Compound  Space group  Case  Theory  Remark  Average vF [10⁵ m/s]
I  #139  -  r2SCAN+D3(BJ)  doubtful  12.82
CaIn2Sb  P4/mmm  -  HLE17  doubtful  7.276
CsCl-type IrAl  -  -  LDA  doubtful  4.280
LaGe  #194  wurtzite-type initial configuration  r2SCAN  doubtful  2.956
simple cubic Si  -  -  PBEsol  doubtful  13.06
TaMnAl2  P4/mmm  on the lattice of VMnAl2  PBEsol  doubtful  3.468
La₂CoAg  #166  -  PBEsol  doubtful  3.805
TaCu2  Immm  -  LDA  -  5.098
TaN  P63mc  -  LDA  doubtful  2.873
AuAgIn₂  #156  at p = 3 GPa  r2SCAN  doubtful  10.09
Ba₂ZnGa  #44  -  r2SCAN  -  3.819
GaAlNSb  #156  -  r2SCAN  doubtful  5.388